Computed values

With rev-vdW-DF2, we obtain for the reaction SiClF3* → SiF3* + Cl* on Si-terminated TaSi2(10-12) a Si–Cl distance in the transition state, breaking bond of 2.15 Å, a rigid-slab imaginary frequency at the first-order saddle point, given as a positive number of 84 cm^-1, a Bader charge on the adsorbate in the transition state (net) of -0.25 e and an E_ZPE(TS) − E_ZPE(IS) of -0.03 eV.
With rev-vdW-DF2, we obtain for Cl transfer from adsorbed SiH2Cl to the Ni/Si-terminated NiSi(010) surface (unit cell with b < a < c) to give SiH2* and Cl* a Si–Cl distance in the transition state, breaking bond of 2.19 Å, a rigid-slab imaginary frequency at the first-order saddle point, given as a positive number of 20 cm^-1, a Bader charge on the adsorbate in the transition state (net) of -0.19 e and an E_ZPE(TS) − E_ZPE(IS) of -0.01 eV.